DFT results

* In3Pd2K (space group No. 63): r2SCAN+rVV10 volume per atom 23.8 A^3/atom
* ScBi3S6 (space group No. 148): DFT-r2SCAN volume per atom 26.5 A^3/atom
* Sn2GaLa5 (space group No. 140): DFT-r2SCAN volume per atom 32.6 A^3/atom
* VCo4Ga3 (space group I4/mmm): DFT-r2SCAN volume per atom 11.7 A^3/atom
* Ir3Zr2Si5 (space group No. 72): DFT-r2SCAN volume per atom 15.7 A^3/atom
* Mg2OS (space group No. 59): DFT-r2SCAN volume per atom 13.9 A^3/atom
* Cu2SrSb2 (space group No. 129): r2SCAN+rVV10 volume per atom 22.1 A^3/atom
* BiSbTe3 (space group No. 160): r2SCAN+rVV10 volume per atom 34.0 A^3/atom